Calculated properties

Sc8Si3Te4S (R-3m)
functional: r²SCAN
V_zz at the Si nucleus: 0.27 ×10²¹ V/m²
EFG asymmetry parameter η at the Si site: 0.71
V_zz at the S nucleus: -0.29 ×10²¹ V/m²
EFG asymmetry parameter η at the S site: 0.00
size of the S NMR quadrupolar coupling C_Q: 0.479 MHz
highest S NQR frequency: 0.239 MHz

LaNiAl3 (I4mm)
functional: r²SCAN
V_zz at the La nucleus: 7.59 ×10²¹ V/m²
EFG asymmetry parameter η at the La site: 0.00
size of the La NMR quadrupolar coupling C_Q: 37.8 MHz
highest La NQR frequency: 8.10 MHz
V_zz at the Ni nucleus: 1.44 ×10²¹ V/m²
EFG asymmetry parameter η at the Ni site: 0.00

zirconium tetrachloride (#13)
functional: r²SCAN+rVV10
V_zz at the Zr nucleus: -3.55 ×10²¹ V/m²
EFG asymmetry parameter η at the Zr site: 0.31
size of the Zr NMR quadrupolar coupling C_Q: 15.1 MHz
highest Zr NQR frequency: 4.45 MHz

IrNiSi (#62)
functional: r²SCAN
V_zz at the Ni nucleus: 2.06 ×10²¹ V/m²
EFG asymmetry parameter η at the Ni site: 0.92
size of the Ni NMR quadrupolar coupling C_Q: 8.07 MHz
highest Ni NQR frequency: 4.57 MHz
V_zz at the Si nucleus: 3.53 ×10²¹ V/m²
EFG asymmetry parameter η at the Si site: 0.15

Lu2Ba3O5F2 (#139)
functional: r²SCAN
V_zz at the Lu nucleus: 23.1 ×10²¹ V/m²
EFG asymmetry parameter η at the Lu site: 0.00
size of the Lu NMR quadrupolar coupling C_Q: 1952 MHz
highest Lu NQR frequency: 418 MHz
V_zz at the F nucleus: 0.35 ×10²¹ V/m²
EFG asymmetry parameter η at the F site: 0.00

Cu9Mg2Eu (#194)
functional: r²SCAN
V_zz at the Eu nucleus: 5.86 ×10²¹ V/m²
EFG asymmetry parameter η at the Eu site: 0.00
size of the Eu NMR quadrupolar coupling C_Q: 128 MHz
highest Eu NQR frequency: 38.4 MHz
V_zz at the Mg nucleus: 0.08 ×10²¹ V/m²
EFG asymmetry parameter η at the Mg site: 0.00

Al4Au3Ca2Si (#115)
functional: r²SCAN
V_zz at the Ca nucleus: 1.55 ×10²¹ V/m²
EFG asymmetry parameter η at the Ca site: 0.40
size of the Ca NMR quadrupolar coupling C_Q: 1.53 MHz
highest Ca NQR frequency: 0.323 MHz
V_zz at the Si nucleus: -4.05 ×10²¹ V/m²
EFG asymmetry parameter η at the Si site: 0.00

DyTbSi2O7 (#5)
functional: r²SCAN
V_zz at the Si nucleus: 2.13 ×10²¹ V/m²
EFG asymmetry parameter η at the Si site: 0.35

Al3Sr2 (#43)
functional: r²SCAN
V_zz at the Sr nucleus: 3.38 ×10²¹ V/m²
EFG asymmetry parameter η at the Sr site: 0.52
size of the Sr NMR quadrupolar coupling C_Q: 24.9 MHz
highest Sr NQR frequency: 4.06 MHz

La2PtGa (P21/m)
functional: r²SCAN
V_zz at the Ga nucleus: 3.30 ×10²¹ V/m²
EFG asymmetry parameter η at the Ga site: 0.71
size of the Ga NMR quadrupolar coupling C_Q: 13.6 MHz
highest Ga NQR frequency: 7.37 MHz

Rb5H4Cl (Immm)
functional: r²SCAN+rVV10
V_zz at the Cl nucleus: 0.89 ×10²¹ V/m²
EFG asymmetry parameter η at the Cl site: 0.78
size of the Cl NMR quadrupolar coupling C_Q: 1.75 MHz
highest Cl NQR frequency: 0.960 MHz

ilmenite-type silver antimonate
functional: r²SCAN
V_zz at the O nucleus: -9.00 ×10²¹ V/m²
EFG asymmetry parameter η at the O site: 0.75
size of the O NMR quadrupolar coupling C_Q: 5.57 MHz
highest O NQR frequency: 1.54 MHz